DFT results

Crystal, Case, Theory, Remark, Ground-state IAO charge of C [e]
SiO2/4H-SiC stack with (0001) and (000-1) interfaces (model 2), "C atom (bonded to 4 Si at 1.74 to 1.84 Å; 2.2 Å from the defect's centre; 1.8 Å into the 4H-SiC from the interface at the Si face (0001) of 4H-SiC) at a C dangling bond (backed by three Si, a C adatom over a second-layer C) (charge 0; spin moment 1 μB; 0.4 Å into the amorphous SiO2 from the interface at the Si face (0001) of 4H-SiC) in a stack", HSE06, one small model of the interface, -1.10